Computed values

formula & symmetry & case & method & result \\
\hline
CsIrO4 & I41/a, no. 88 & - & r2SCAN & net magnetic moment μ 0.00 μ_B/atom \\
Cu2InGaTe2Se2 & C2 & - & HSE06 & valence-band Nv*K* at the HSE06 level 0.9; smallest principal hole effective mass (HSE06) 0.24 m0; largest principal hole effective mass (HSE06) 0.62 m0; HSE06 minimum direct VB1–VB2 splitting near the VBM 0.07 eV; assured p-type complexity factor at the HSE06 level 0.9; assured hole DOS mass mdh calculated with the HSE06 hybrid functional 0.36 m0 \\
CuO3Ta & C2/m, no. 12 & - & r2SCAN, without spin-orbit coupling, over all directions & electron band mass 4.12 m0 \\
Ag3Ga2InSe6 & I-4, no. 82 & sulfur interstitial defect (S_i) & the study of a defect (r2SCAN+rVV10, against HSE06's band edges) & defect formation energy at mid-gap under the most favorable growth conditions 1.38 eV; interstitial E_f at EF = Eg/2 (elemental chemical potential) 1.17 eV \\
O3YZr & C2, no. 5 & palladium interstitial defect (Pd_i) & the study of a defect (r2SCAN, against HSE06's band edges) & defect formation energy at mid-gap under the most favorable growth conditions 2.29 eV; interstitial E_f at EF = Eg/2 (elemental chemical potential) 1.08 eV \\
lead hafnium oxide & R-3, no. 148 & - & r2SCAN+rVV10 & density 8.79 g/cm^3; formation energy with respect to competing phases 76 meV atom⁻¹; cohesive energy of the solid 6.42 eV atom⁻¹ \\
PdCrTiO6 & P42nm & - & r2SCAN+U & shear modulus 88 GPa; elastic modulus 234 GPa \\
NiP2Zr2 & P63/mmc, no. 194 & - & r2SCAN & computed E_gap 0.00 eV \\